| formula | space group | case | functional | remark | average carrier speed at the Fermi level [×10⁵ m/s] |
|---|---|---|---|---|---|
| SnPdY | Pnma, #62 | DFT-r2SCAN optimised structure, b_0 < a_0 < c_0 | DFT-PBEsol | - | 5.18 |
| LiRh2Ge | Fm-3m | r2SCAN structure | DFT-PBEsol | - | 8.52 |
| Al3Ga2Ba3 | P63/mmc, #194 | relaxed using the r2SCAN functional | DFT-r2SCAN | - | 4.36 |
| Cd3Au | P63cm, #185 | relaxed using the r2SCAN functional | LAK | - | 12.5 |
| Mg4BaGe3 | P4/mmm, #123 | relaxed using the r2SCAN functional | LAK | its Fermi surface is small, so slight doping could change this greatly | 3.12 |
| Al2Zn2La | I4/mmm, #139 | relaxed using the r2SCAN functional | DFT-HSE06 | - | 9.17 |
| BaPtGe3 | I4mm | r2SCAN structure | r2SCAN with spin–orbit coupling | - | 7.65 |
| CoSb2 | Pnnm, #58 | r2SCAN-optimized geometry with lattice parameters c < a < b | LAK | - | 5.47 |
| Pd5Al3 | Pbam | r2SCAN structure, axes c < a < b | DFT-r2SCAN | - | 5.27 |
| Cd4Cu7As | Pnnm, #58 | r2SCAN-optimized geometry with lattice parameters c < a < b | DFT-r2SCAN | - | 6.39 |
| OsZrSi | Pnma, #62 | DFT-r2SCAN optimised structure, b_0 < a_0 < c_0 | DFT-PBEsol | it has a gap, or nearly one, in some functional, so may be no metal | 2.40 |
| α-PdBi2 | C2/m | r2SCAN structure, axes b < c < a | DFT-HSE06 | - | 9.07 |
| CuTi2 | I4/mmm, #139 | relaxed using the r2SCAN functional | DFT-PBEsol | - | 3.99 |
| Mo2As3 | C2/m, #12 | r²SCAN geometry, b < c < a setting | DFT-HSE06 | - | 3.38 |
| PdGa | P213 | r2SCAN structure | DFT-HSE06 | - | 8.46 |
| CuIrB | Fdd2, #43 | r2SCAN-optimized geometry with lattice parameters c < a < b | DFT-PBEsol | - | 4.43 |